| Compound | Symmetry | Case | Theory | Remark | Work function [eV] |
|---|---|---|---|---|---|
| IrNb | - | thin (101)-oriented layer, ca. 9 Å thick, outermost niobium exchanged for tantalum | DFT-PBEsol | - | 4.83 |
| (110)-oriented Zn₂CuTa surface | P4mm, tetragonal | 4.0 Å thick | DFT-HSE06 | - | 3.99 |
| (110)-oriented AlNiPt₂Co₂ surface | P4mm, tetragonal | 7.6 Å thick | HSE03 | - | 4.74 |
| VS (vanadium monosulfide) | Pnma, orthorhombic | (010) face, 7.9 Å thick | DFT-HSE06 | - | 4.23 |
| CaGaAl2 | Pnma | (001) surface, 11.3 Å film | DFT-r2SCAN | - | 3.75 |
| ZnCoMn₂ | - | thin (110)-oriented layer, ca. 8 Å thick, outermost zinc exchanged for magnesium | HSE12s | doubtful | 3.65 |
| Cu₄ScP₂ | - | thin (112̄0)-oriented layer, film thickness ~8 Å, plane indexed on the ordered lattice, Co replacing the outermost Cu atoms | DFT-r2SCAN | doubtful | 4.38 |
| (110)-oriented Co₄RuZr₅ surface | P4/mmm, tetragonal | 9.0 Å thick | DFT-PBEsol | - | 3.92 |
| (101)-oriented Sn₄AuPt surface | P4/mmm, tetragonal | 15.2 Å thick | DFT-r2SCAN | - | 4.24 |
| PtPdSe4 | C2/m | sheet, 2 layers | r2SCAN+SOC | - | 5.10 |
| (101)-oriented Ga₂CuTe₄ surface | I4̄2m, tetragonal | 5.2 Å thick | DFT-PBEsol | - | 5.21 |
| (110)-oriented AgAu₃Sc₂ surface | P4mm, tetragonal | 7.4 Å thick | DFT-r2SCAN | - | 4.13 |